Calculated properties

Ni4AgIn in F-43m, #216 by r²SCAN -> C11 225 GPa, C12 129 GPa, C44 63.3 GPa